First-principles data

transition-state theory on rev-vdW-DF2//r²SCAN+rVV10 gives the reaction Mo(PhEt)(PhEt·H)* + H2 → Mo(PhEt·H)(H2)* + PhEt (with the co-reactant's H-H bond parted) on β-Si3N4(0001) with 6.0 OH and 6.0 NH per nm², carrying the product of O-H* + Mo(PhEt)2 → O-Mo(PhEt)(PhEt·H)* (1.50 nm² supercell, gas pressure 10 Pa) (remark: not checked against measurements; a lower path may exist; from a constrained structure, not a true saddle; the adsorbed product is no minimum; the products lie above the transition state; the reference surface relaxed to a lower form; the slab has a lower form; the surface rearranged as it relaxed; with estimated vibrations) a log10 of the net rate per site in s⁻¹, ignoring competing reactions (150 °C) of -10.6, a log10 of the net rate per site in s⁻¹, ignoring competing reactions (250 °C) of -8.0, a log10 of the net rate per site in s⁻¹, ignoring competing reactions (350 °C) of -6.3 and a log10 of the net rate per site in s⁻¹, ignoring competing reactions (450 °C) of -5.0.
transition-state theory on optB88-vdW//r²SCAN+rVV10 predicts that the reaction [C2H3O2]* + MoCl5 → Cl* + [C2H3O2]MoCl4* at a full inhibitor layer of acetic acid (bound by AcOH + OH* → C2H3O2* + H2O; 3.9 per nm²), less one molecule per cell, on a-Ta₂O₅ with a surface OH coverage of 4.7 per nm² (1.27 nm² supercell, gas pressure 10 Pa) (remark: not checked against measurements; a higher saddle may lie on the way; an unconfirmed saddle; in the adsorbed product the ligand only bridges to the surface; one patch of a glass that a learned potential made; other bonds change too; the product can fall back, so it assumes a further step that takes 1 s; the slab has a lower form; with estimated vibrations) has a log10 of the net rate per site in s⁻¹, ignoring competing reactions (250 °C) of -2.4 and a log10 of the net rate per site in s⁻¹, ignoring competing reactions (400 °C) of -2.3.
transition-state theory on optB88-vdW//r²SCAN+rVV10 predicts that the reaction [C11H19O2]* + Mo(CO)6 → [C11H19O2]Mo(CO)5* + CO at a full inhibitor layer of 2,2,6,6-tetramethyl-3,5-heptanedione (enol) (bound by Hthd → C11H19O2* + ½ H2; 1.7 per nm²), less one molecule per cell, on clean TiN(100) (1.78 nm² supercell, gas pressure 10 Pa) (remark: not checked against measurements; a lower path may exist; from a constrained structure, not a true saddle; its electronic state is in doubt; the final products' energy is unknown; with estimated vibrations) has a log10 of the net rate per site in s⁻¹, ignoring competing reactions (150 °C) of -33.7, a log10 of the net rate per site in s⁻¹, ignoring competing reactions (250 °C) of -25.6 and a log10 of the net rate per site in s⁻¹, ignoring competing reactions (350 °C) of -21.7.
transition-state theory on rev-vdW-DF2//r²SCAN+rVV10 gives the reaction Mo(PhEt)2 → Mo(PhEt)* + PhEt (Mo(PhEt)2 = bis(ethylbenzene)molybdenum) on amorphous Al₂O₃ with 7.2 × 10¹⁴ F atoms/cm² (2.22 nm² supercell, gas pressure 10 Pa) (remark: this method missed its lab check on sticking probabilities; a higher saddle may lie on the way; a lower path may exist; a structure isn't fully relaxed; one patch of a glass that a learned potential made; the saddle covers only part of the step; the slab has a lower form) a log10 of the net rate per site in s⁻¹, ignoring competing reactions (150 °C) of -14.9, a log10 of the net rate per site in s⁻¹, ignoring competing reactions (250 °C) of -12.1, a log10 of the net rate per site in s⁻¹, ignoring competing reactions (350 °C) of -10.3 and a log10 of the net rate per site in s⁻¹, ignoring competing reactions (450 °C) of -8.9.
transition-state theory on optB88-vdW//r²SCAN+rVV10 gives the reaction [C4H9S]* + Ru(EtCp)2 → EtCp* + [C4H9S]Ru(EtCp) (Ru(EtCp)2 = bis(ethylcyclopentadienyl)ruthenium) at a full inhibitor layer of butanethiol (bound by BuSH → C4H9S* + ½ H2; 5.3 per nm²), less one molecule per cell, on tungsten (110) surface with an ordered (2×1) oxygen adlayer in three-fold hollows at half-monolayer coverage (1.70 nm² supercell, gas pressure 10 Pa) (remark: not checked against measurements; a lower path may exist; from a constrained structure, not a true saddle; the final products' energy is unknown; the reference layer relaxed to a lower form; with estimated vibrations) a log10 of the net rate per site in s⁻¹, ignoring competing reactions (150 °C) of -47.7, a log10 of the net rate per site in s⁻¹, ignoring competing reactions (250 °C) of -38.7 and a log10 of the net rate per site in s⁻¹, ignoring competing reactions (350 °C) of -32.6.
transition-state theory on HSE06-D3(BJ)//r²SCAN+rVV10 gives the reaction Hf(MeCp)2Me2 → HfC13H17* + CH3* (Hf(MeCp)2Me2 = dimethylbis(methylcyclopentadienyl)hafnium) on amorphous MoO3 with 4.1 OH per nm² (a model of molybdenum's native oxide) (1.46 nm² cell, gas at 10 Pa) (remark: r2SCAN+rVV10 missed its lab check on sticking probabilities; a higher saddle may lie on the way; a spin crossing wasn't calculated; its electronic state is in doubt; one patch of a glass that a learned potential made; the path was followed in a higher electronic state; the product isn't quite the equation's; with estimated vibrations) a log10 of the net rate per site in s⁻¹, ignoring competing reactions (150 °C) of 2.9, a log10 of the net rate per site in s⁻¹, ignoring competing reactions (250 °C) of 2.0, a log10 of the net rate per site in s⁻¹, ignoring competing reactions (350 °C) of 1.4 and a log10 of the net rate per site in s⁻¹, ignoring competing reactions (450 °C) of 1.0.
transition-state theory on r²SCAN+rVV10 predicts that the reaction [C4H9S]* + RuCpEt(CO)2 → Et* + [C4H9S]Ru(C5H5)(CO)2 (RuCpEt(CO)2 = dicarbonyl(cyclopentadienyl)(ethyl)ruthenium) at a full inhibitor layer of butanethiol (bound by BuSH → C4H9S* + ½ H2; 6.1 per nm²) on bare Cu(111) (1.48 nm² cell, gas at 10 Pa) (remark: not checked against measurements; a surface atom is drawn up, over an unknown barrier; an inhibitor lifts off the surface, over an unknown barrier; from a constrained structure, not a true saddle; the final products' energy is unknown; with estimated vibrations) has a log10 of the net rate per site in s⁻¹, ignoring competing reactions (150 °C) of -61.2, a log10 of the net rate per site in s⁻¹, ignoring competing reactions (250 °C) of -49.8 and a log10 of the net rate per site in s⁻¹, ignoring competing reactions (350 °C) of -42.1.
transition-state theory on rev-vdW-DF2//r²SCAN+rVV10 gives the reaction O-H* + InMe3 → O-InMe2* + CH4 (InMe3 = trimethylindium) at a full inhibitor layer of (dimethylamino)trimethylsilane (bound by SiMe3(NMe2) + H* → SiC3H9* + C2H7N; 2.5 per nm²), less one molecule per cell, on a-HfO₂ with a surface OH coverage of 6.7 per nm² (1.19 nm² supercell, gas pressure 10 Pa) (remark: not checked against measurements; one patch of a glass that a learned potential made; with estimated vibrations) a log10 of the net rate per site in s⁻¹, ignoring competing reactions (150 °C) of -1.3, a log10 of the net rate per site in s⁻¹, ignoring competing reactions (250 °C) of -1.6 and a log10 of the net rate per site in s⁻¹, ignoring competing reactions (350 °C) of -1.8.
transition-state theory on r²SCAN+rVV10 predicts that the reaction GeCl4 → GeCl3* + Cl* (opening one of the surface's Si-Ge bonds) on chlorine-passivated Si₀.₅Ge₀.₅(100)-(2×1) surface with a single Cl on every dimer atom (1.22 nm² supercell, gas pressure 10 Pa) (remark: this method missed its lab check on sticking probabilities; a lower path may exist; one random arrangement of the alloy; the product can fall back, so it assumes a further step that takes 1 s) has a log10 of the net rate per site in s⁻¹, ignoring competing reactions (150 °C) of -31.0, a log10 of the net rate per site in s⁻¹, ignoring competing reactions (250 °C) of -25.0, a log10 of the net rate per site in s⁻¹, ignoring competing reactions (350 °C) of -20.9 and a log10 of the net rate per site in s⁻¹, ignoring competing reactions (450 °C) of -18.7.
transition-state theory on rev-vdW-DF2//r²SCAN+rVV10 gives the reaction [C4H9S]* + Ru(EtCp)2 → EtCp* + [C4H9S]Ru(EtCp) (Ru(EtCp)2 = bis(ethylcyclopentadienyl)ruthenium) at a full inhibitor layer of butanethiol (bound by BuSH → C4H9S* + ½ H2; 5.7 per nm²) on Ru(0001), with a quarter layer of O in hcp hollows (2×2) (1.76 nm² cell, gas at 10 Pa) (remark: not checked against measurements; a surface atom is drawn up, over an unknown barrier; from a constrained structure, not a true saddle; the final products' energy is unknown; with estimated vibrations) a log10 of the net rate per site in s⁻¹, ignoring competing reactions (150 °C) of -91.9, a log10 of the net rate per site in s⁻¹, ignoring competing reactions (250 °C) of -74.4 and a log10 of the net rate per site in s⁻¹, ignoring competing reactions (350 °C) of -62.5.
transition-state theory on ωB97M-V//r²SCAN+rVV10 gives the reaction O-H* + MoO2Cl2 → O-MoO2Cl* + HCl at a full inhibitor layer of trimethoxy(propyl)silane (bound by Si(nPr)(OMe)3 + H* → SiC5H13O2* + CH4O; 2.0 per nm²), less one molecule per cell, on amorphous WO₃ with an OH density of 4.1 nm⁻², as a model of native W oxide (1.46 nm² supercell, gas pressure 10 Pa) (remark: not checked against measurements; from a constrained structure, not a true saddle; one patch of a glass that a learned potential made; the separated products may be too high; with estimated vibrations) a log10 of the net rate per site in s⁻¹, ignoring competing reactions (250 °C) of 0.5, a log10 of the net rate per site in s⁻¹, ignoring competing reactions (400 °C) of 0.2 and a log10 of the net rate per site in s⁻¹, ignoring competing reactions (550 °C) of 0.1.
transition-state theory on r²SCAN+rVV10 gives the reaction Hf(NMe2)4 → Hf(NMe2)3* + NMe2* (Hf(NMe2)4 = tetrakis(dimethylamido)hafnium) at a full inhibitor layer of butanal (bound by butanal → C4H7O* + ½ H2; 5.4 per nm²) on clean platinum (111) surface (1.67 nm² supercell, gas pressure 10 Pa) (remark: not checked against measurements; from a constrained structure, not a true saddle; the final products' energy is unknown; the reference layer relaxed to a lower form; with estimated vibrations) a log10 of the net rate per site in s⁻¹, ignoring competing reactions (150 °C) of -41.3, a log10 of the net rate per site in s⁻¹, ignoring competing reactions (250 °C) of -34.8 and a log10 of the net rate per site in s⁻¹, ignoring competing reactions (350 °C) of -30.4.
transition-state theory on r²SCAN+rVV10 gives the reaction CoCp2 → C10H9Co* + H* (by C-H scission; CoCp2 = bis(cyclopentadienyl)cobalt) at a full inhibitor layer of butanethiol (bound by BuSH → C4H9S* + ½ H2; 6.1 per nm²) on clean cobalt (0001) surface (1.47 nm² supercell, gas pressure 10 Pa) (remark: not checked against measurements; a surface atom is drawn up, over an unknown barrier; from a constrained structure, not a true saddle; its electronic state is in doubt; the final products' energy is unknown; with estimated vibrations) a log10 of the net rate per site in s⁻¹, ignoring competing reactions (150 °C) of -63.2, a log10 of the net rate per site in s⁻¹, ignoring competing reactions (250 °C) of -51.4 and a log10 of the net rate per site in s⁻¹, ignoring competing reactions (350 °C) of -43.3.
transition-state theory on optB88-vdW//r²SCAN+rVV10 gives the reaction O-H* + TiI4 → O-TiI3* + HI at a full inhibitor layer of (dimethylamino)trimethylsilane (bound by SiMe3(NMe2) + H* → SiC3H9* + C2H7N; 2.8 per nm²), less one molecule per cell, on a-SiO₂ with a surface OH coverage of 4.1 per nm² (1.45 nm² supercell, gas pressure 10 Pa) (remark: not checked against measurements; one patch of a glass that a learned potential made; the slab has a lower form; with estimated vibrations) a log10 of the net rate per site in s⁻¹, ignoring competing reactions (250 °C) of -1.8, a log10 of the net rate per site in s⁻¹, ignoring competing reactions (400 °C) of -1.6 and a log10 of the net rate per site in s⁻¹, ignoring competing reactions (550 °C) of -1.4.
transition-state theory on optB88-vdW//r²SCAN+rVV10 gives the reaction Mo(NtBu)2(NMe2)* + H2 → MoH(NtBu)(NHtBu)(NMe2)* on Cu2O(100) with 5.6 bridging OH per nm² (a model of copper's native oxide), carrying the product of O-H* + Mo(NtBu)2(NMe2)2 → O-Mo(NtBu)2(NMe2)* + HNMe2 (1.43 nm² supercell, gas pressure 10 Pa) (remark: not checked against measurements; a higher saddle may lie on the way; the product can fall back, so it assumes a further step that takes 1 s; with estimated vibrations) a log10 of the net rate per site in s⁻¹, ignoring competing reactions (150 °C) of -16.1, a log10 of the net rate per site in s⁻¹, ignoring competing reactions (250 °C) of -15.3, a log10 of the net rate per site in s⁻¹, ignoring competing reactions (350 °C) of -14.7 and a log10 of the net rate per site in s⁻¹, ignoring competing reactions (450 °C) of -14.3.
transition-state theory on r²SCAN+rVV10 predicts that the reaction [C4H10O3P]* + Ru(tmm)(CO)3 → [C4H10O3P]Ru(tmm)(CO)2* + CO (Ru(tmm)(CO)3 = tricarbonyl(trimethylenemethane)ruthenium) at a full inhibitor layer of butylphosphonic acid (bound by BuPO3H2 → PC4H10O3* + H*; 2.8 per nm²) on OH-covered wurtzite CoO(0001) (5.7 bridging OH/nm²) as a model for the native oxide on Co (1.40 nm² supercell, gas pressure 10 Pa) (remark: not checked against measurements; an unconfirmed saddle; with estimated vibrations) has a log10 of the net rate per site in s⁻¹, ignoring competing reactions (150 °C) of -16.1, a log10 of the net rate per site in s⁻¹, ignoring competing reactions (250 °C) of -13.2 and a log10 of the net rate per site in s⁻¹, ignoring competing reactions (350 °C) of -11.1.